Simulation summary

formula; space group; method; result
Mg2Al2S2Se3; P-3m1; PBEsol+D3(BJ); m_e* 0.36 m0
BeZn3S3Se; R3m; TASK; m_e* 0.26 m0
Sr3InPO3; P63/mmc; SevenNet-0 (machine-learned potential); lowest optical phonon frequency at Γ (imaginary shown as negative) -203.6 1/cm
Sc2GaAlN4; I-4; DFT (PBEsol); Debye characteristic temperature from elastic data 538.2 K